Computed values

HSE06 ΔSCF on r2SCAN+rVV10 geometries run on bare α-Al2O3(0001), surface Al atom (bonded to 3 O, and to Cl of the adsorbate; 0.3 Å above the adsorbate-free surface's top heavy atom; one of 3 alike) beside reacted SnCl4 (split into Cl3Sn (on Al and O) and Cl (on Al)), coverage 0.73 per nm² (remark: its lab check passed, but had no case like this; its calibration, in a metal, may not carry over; other products may be lower) finished: Al 2p3/2 XPS binding energy referred to the vacuum level of the surface before adsorption and calibrated to a single measured peak = 79.44 eV